Calculated properties

Within r2SCAN+rVV10, N-covered Ge(100) at 12.5 N atoms/nm², starting from the clean p(2×2) buckled-dimer surface (simulation cell with a 1.28 nm² cross-section parallel to the surface) (remark: a rebuilt layer, which a real surface needn't reach; this method missed its lab check on level shifts) is found to have a shift of the vacuum level from the unmodified surface (against the potential deep in the slab) of 0.12 eV.
bare buckled-dimer Si(100), p(2×2) cell, following HCl adsorption to 1.7 × 10¹⁴ molecules cm⁻² (simulation cell with a 1.18 nm² cross-section parallel to the surface) was studied in rev-vdW-DF2//r2SCAN+rVV10 (remark: r2SCAN+rVV10 missed its lab check on level shifts), where its shift of the vacuum level from the unmodified surface (against the potential deep in the slab) equals 0.19 eV.
wurtzite ZnO(0001), hydroxylated (5.6 bridging OH nm⁻²), after HF uptake of 5.5 nm⁻² (simulation cell with a 1.08 nm² cross-section parallel to the surface) was studied in r2SCAN+rVV10 (remark: a rebuilt layer, which a real surface needn't reach; the polar slab has an unscreened field), where its shift of the vacuum level from the unmodified surface (against the potential deep in the slab) equals 3.13 eV.
the (-111) surface of monoclinic HfO2, bare at first, then loaded with 6.9 HBr per nm² (simulation cell with a 1.31 nm² cross-section parallel to the surface) was studied in HSE06//r2SCAN+rVV10 (remark: a rebuilt layer, which a real surface needn't reach), where its shift of the vacuum level from the unmodified surface (against the potential deep in the slab) equals 1.26 eV.
(0001)-oriented α-Al2O3 with 10.2 HCl/nm² adsorbed on a previously adsorbate-free surface (simulation cell with a 1.37 nm² cross-section parallel to the surface) was studied in r2SCAN+rVV10 (remark: a rebuilt layer, which a real surface needn't reach), where its shift of the vacuum level from the unmodified surface (against the potential deep in the slab) equals 2.02 eV.
Within RPBE//r2SCAN+rVV10, 4H-SiC(0001), with one H on each top Si atom, after adsorbing 4.1 HCl per nm² (simulation cell with a 0.98 nm² cross-section parallel to the surface) (remark: a rebuilt layer, which a real surface needn't reach; on the hexagonally stacked one of this polytype's two terraces; r2SCAN+rVV10 missed its lab check on level shifts) is found to have a shift of the vacuum level from the unmodified surface (against the potential deep in the slab) of 0.46 eV.
a rearranged form of bare β-Ga2O3(010), after adsorbing 2.9 HCl per nm² (1.37 nm² cell) was studied in r2SCAN+rVV10, where its shift of the vacuum level from the unmodified surface (against the potential deep in the slab) equals -0.02 eV.
Within HSE06//r2SCAN+rVV10, a rearranged configuration of the OH-covered amorphous InGaZnO4 surface after exchange of 6.9 OH groups per nm² for F (simulation cell with a 1.16 nm² cross-section parallel to the surface) (remark: one patch of a glass that a learned potential made) is found to have a shift of the vacuum level from the unmodified surface (against the potential deep in the slab) of 1.77 eV.
a rearranged form of bare β-Si3N4(0001), after replacing 2 N by 3 O at 2.7 places per nm² (simulation cell with a 1.50 nm² cross-section parallel to the surface) was studied in RPBE//r2SCAN+rVV10 (remark: a rebuilt layer, which a real surface needn't reach), where its shift of the vacuum level from the unmodified surface (against the potential deep in the slab) equals 0.21 eV.
Within RPBE//r2SCAN+rVV10, Si0.5Ge0.5(100), with OH on each dimer's Si and H on its Ge, on alternate sides of the row, after replacing 3.3 OH per nm² by Cl (1.23 nm² cell) (remark: one random arrangement of the alloy; r2SCAN+rVV10 missed its lab check on level shifts) is found to have a shift of the vacuum level from the unmodified surface (against the potential deep in the slab) of 0.95 eV.
initially bare bixbyite In2O3(111), after replacing 6.8 O per nm² by S (1.78 nm² cell) was studied in HSE06//r2SCAN+rVV10, where its shift of the vacuum level from the unmodified surface (against the potential deep in the slab) equals 1.15 eV.
Within r2SCAN+rVV10, GaN(0001), with OH on three in four of the top Ga atoms and H2O on the rest, after replacing 2.9 OH per nm² by Cl (1.05 nm² cell) (remark: the polar slab has an unscreened field; the starting surface has a lower form) is found to have a shift of the vacuum level from the unmodified surface (against the potential deep in the slab) of 0.42 eV.
a rearranged form of hydroxylated hexagonal La2O3(0001), with OH, after replacing 10.0 OH per nm² by F (1.20 nm² cell) was studied in rev-vdW-DF2//r2SCAN+rVV10 (remark: a rebuilt layer, which a real surface needn't reach), where its shift of the vacuum level from the unmodified surface (against the potential deep in the slab) equals 1.43 eV.
Y2O3(111) (bixbyite phase, hydroxylated, 3.1 μ-OH/nm²) + 4.1 adsorbed HF/nm² (simulation cell with a 1.94 nm² cross-section parallel to the surface) was studied in r2SCAN+rVV10, where its shift of the vacuum level from the unmodified surface (against the potential deep in the slab) equals -0.15 eV.
Within r2SCAN+rVV10, the initially bare rutile TiO2(110) surface at HBr coverage of 1.7 nm⁻² (simulation cell with a 1.15 nm² cross-section parallel to the surface) (remark: sensitive to the slab's thickness) is found to have a shift of the vacuum level from the unmodified surface (against the potential deep in the slab) of 0.28 eV.
Within HSE06//r2SCAN+rVV10, rearranged OH-terminated amorphous Ta2O5 after adsorption of 6.3 HF/nm² (simulation cell with a 1.27 nm² cross-section parallel to the surface) (remark: a rebuilt layer, which a real surface needn't reach; one patch of a glass that a learned potential made) is found to have a shift of the vacuum level from the unmodified surface (against the potential deep in the slab) of 1.18 eV.
H-covered InP(110) at a coverage of 4.1 H atoms/nm², starting from the clean surface (simulation cell with a 1.47 nm² cross-section parallel to the surface) was studied in RPBE//r2SCAN+rVV10 (remark: r2SCAN+rVV10 missed its lab check on level shifts), where its shift of the vacuum level from the unmodified surface (against the potential deep in the slab) equals -0.10 eV.
bare 2×1-reconstructed diamond(100), dimers symmetric, following fluorine adsorption to 19.8 × 10¹⁴ cm⁻² (simulation cell with a 1.01 nm² cross-section parallel to the surface) was studied in RPBE//r2SCAN+rVV10 (remark: a rebuilt layer, which a real surface needn't reach; r2SCAN+rVV10 missed its lab check on level shifts; r2SCAN+rVV10's magnetism here may be an artefact; this coverage is unstable against its neighbours, or a lower structure was missed), where its shift of the vacuum level from the unmodified surface (against the potential deep in the slab) equals 1.33 eV.
Within RPBE//r2SCAN+rVV10, AlN(0001) with 75% of the surface Al atoms terminated by NH2 and 25% by NH3, after adsorption of 4.0 HF/nm² (simulation cell with a 1.00 nm² cross-section parallel to the surface) (remark: the polar slab has an unscreened field) is found to have a shift of the vacuum level from the unmodified surface (against the potential deep in the slab) of 0.60 eV.
Within r2SCAN+rVV10, initially bare rutile SnO2(110), after adsorbing 1.6 HCl per nm² (1.29 nm² cell) (remark: sensitive to the slab's thickness) is found to have a shift of the vacuum level from the unmodified surface (against the potential deep in the slab) of -0.03 eV.